Calculated properties

A C atom (in a molecule with no bond to the surface; bonded to 2 H and 2 C; 0.4 Å below the adsorbate-free surface's top heavy atom) of intact adsorbed BuSH on amorphous SiO2 surface at a coverage of 4.1 OH per nm² (coverage 0.69 per nm²) was studied in PBEsol ΔSCF on r²SCAN+rVV10 geometries (remark: its lab check passed, but had no case like this; one small patch, and a learned potential made the glass; the surface is metastable, as it has a lower form), where its core-level C 1s binding energy (from the vacuum level of the adsorbate-free surface, calibrated to one measured line) equals 290.35 eV.